Q: What does r2SCAN+rVV10 give for a bilayer of GaSe-type GaInS2 (S-Ga-In-S from the bottom) on GaSe midway between AbbA BaaB and AbbA CbbC stacking (sites lettered from the bottom, anions in capitals, strained to a common lattice) (remark: not checked against measurements)?
A: The energy difference from the AbbA BaaB stacking is 15.32 meV per unit cell, the perpendicular distance between facing atomic planes of neighbouring layers is 3.345 Å and the potential step (top vacuum minus bottom vacuum) is -388.7 mV.

Task: estimate the r2SCAN+rVV10 result for a bilayer of GaSe-type Ga2SeTe (Se-Ga-Ga-Te from the bottom) on GaSe-type Ga2SeTe (Te-Ga-Ga-Se from the bottom) in AbbA AccA stacking (sites lettered from the bottom, anions in capitals) (remark: not checked against measurements).
Answer: energy difference from the AbbA BaaB stacking 77.55 meV per unit cell and perpendicular distance between facing atomic planes of neighbouring layers 3.994 Å

Task: estimate the r2SCAN+rVV10 result for a bilayer of GaSe-type GaInS2 (S-In-Ga-S from the bottom) on GaSe-type GaInS2 (S-Ga-In-S from the bottom) with its upper layer shifted 5/12 of the cell's long diagonal from AbbA AccA stacking (sites lettered from the bottom, anions in capitals, AbbA BaaB is at 1/3) (remark: not checked against measurements).
Answer: energy difference from the AbbA BaaB stacking 8.45 meV per unit cell and perpendicular distance between facing atomic planes of neighbouring layers 3.153 Å